Simulation summary

1. HfTi2Li3 (space group P4/mmm, no. 123): r2SCAN+SOC magnetic moment 0.33 Bohr magnetons per atom
2. Ga2InN2Sb (space group Cm, no. 8): GGA-PBEsol bulk modulus K 100 GPa
3. In8SnPb (space group C2/m, no. 12): r²SCAN mean atomic volume 27.1 A^3/atom
4. InAsS4 (space group I-4, no. 82): PET-OMat-S (machine-learned potential) mean atomic volume 28.1 A^3/atom
5. RuNiCu (space group P3m1, no. 156): LDA near-Fermi-level density of states (DOS, window half-width ≈ 0.2 eV) 1.113 states/eV per atom, mean Fermi velocity ⟨vF⟩ 3.187 10⁵ m/s
6. Ti2Sn3S7Se3 (space group P3m1, no. 156): r2SCAN+D3(BJ) mean atomic volume 22.4 A^3/atom
7. AuZnIn (space group F-43m, no. 216): HSE06 (remark: without LO-TO splitting) top zone-centre optical mode 138 1/cm
8. CuHg2ScTe4 (space group Cm, no. 8): r²SCAN theoretical lowest direct band-gap energy E_dir 0.632 eV
9. Pt3Mg (space group Pm-3m): PET-MAD-S 1.6 (machine-learned potential) (remark: without LO-TO splitting) top zone-centre optical mode 279 1/cm
10. CsLiSnBr5Cl (space group P1, no. 1): r2SCAN+D3(BJ) (remark: doubtful) harmonic average of the effective mass of holes over crystal directions 1.894 m₀
11. Ti6HfAl (space group P-6m2), +1% biaxial strain in the (0001) plane, other dimensions held: PET-OMat-S (machine-learned potential) elastic strain energy 2.406 meV atom⁻¹, mean biaxial stress (tension positive) 2.196 GPa
12. In2GaAsPSb (space group Cm), +3.38% shear strain between [100] and [010]: r²SCAN average nearest-neighbour interatomic distance 2.504 Å, shortest center-to-vertex distance in the As coordination polyhedron 2.510 Å, maximum distance from As to its first-shell neighbors 2.651 Å
13. PdPtH6 (space group R-3, no. 148), -0.8% biaxial strain parallel to (10-10): HSE06 mean atomic volume 8.6 A^3/atom
14. alpha-AuO2F6, 2 GPa: B3LYP theoretical band gap 2.46 eV
15. V6PtGa (space group Pm-3, no. 200): r²SCAN formation energy -0.38 eV per atom
16. scandium orthoaluminate (space group P2_1/m, no. 11): HSE06+BSE lowest direct exciton binding energy 1.330 eV, E_opt (first bright exciton) 5.690 eV, n(589 nm) with excitonic effects 1.918
17. V2Fe (space group P-3m1, no. 164), 7.5 GPa: WC near-Fermi-level density of states (DOS, window half-width ≈ 0.2 eV) 0.578 states/eV per atom
18. MgYLa2O (space group P4/mmm, no. 123): HSE06 near-Fermi-level density of states (DOS, window half-width ≈ 0.2 eV) 0.721 states/eV per atom
19. In5GaAs2Sb4 (space group C2, no. 5): WC (remark: doubtful: it includes the strain energy of another functional's geometry) formation energy -0.11 eV per atom
20. Mg2S3O (space group P2_1, no. 4): GGA-PBEsol harmonic average of the effective mass of holes over crystal directions 0.979 m₀, shear modulus (VRH average) 32.12 GPa, E_Hill 83.81 GPa, ω_max(Γ) of the simulation cell 622.1 1/cm, mixing energy relative to MgO2 and MgS2 in the Pa-3 structure 28.45 meV atom⁻¹, Poisson's ratio (Hill) 0.305
21. ZrTaSi (space group P4/nmm, no. 129): TM formation energy -0.81 eV per atom
22. Sc2AlIn (space group Fm-3m): HSE06 (remark: without LO-TO splitting) top zone-centre optical mode 248 1/cm
23. KLuO2 (space group P6_3/mmc, no. 194): HSE06 theoretical band gap 5.33 eV
24. Fe2Pt2Ga (space group C2/m): SCAN+rVV10 (remark: doubtful: it relaxed to a cell whose proportions differ from the given one's by over 8%) near-Fermi-level density of states (DOS, window half-width ≈ 0.4 eV) 0.575 states/eV per atom, DOS spin polarization near EF -40.53 %, maximum site-projected spin moment 3.055 μ_B